Zn at the Rh Σ3 (111)[1-10] symmetric tilt GB (fcc) (substitutional for Rh in the GB plane, 0.75 nm² per solute) was studied in DFT-r2SCAN (remark: this method missed its lab check), where its solute segregation energy, referenced to a substitutional site in bulk Rh (negative values favour segregation) equals -0.10 eV.